At the HSE06 level, O-vacancy defect in an a-In-W-O film composition of In:W = 14:1 (atomic) (18 sampled sites that can trap electrons, Fermi level at the conduction band minimum) (remark: a learned potential made the glass; not checked against measurements; single trapped electrons weren't searched, and may be lower in hybrids) shows a share of sites whose stable charge is +2 of 83 % and a share of sites whose stable charge is 0 of 17 %.